Calculated properties

hydrogen interstitial (H_i) in amorphous InGaZnO4, model 6 (168 atoms/cell), Fermi level at EC, reservoir ½H2; r2SCAN (remark: a learned potential made the glass; not checked against measurements); defect formation energy at the lowest-energy site, q = +1 -1.19 eV; E_form at the most stable site (q = -1, hydride only for q = -1) 1.00 eV; lowest formation energy over all sites for a hydroxyl next to two trapped electrons at charge -1 0.82 eV